Computed values

* SnIn3CuPt (No. 160): r²SCAN+rVV10 volume 21 Å³ per atom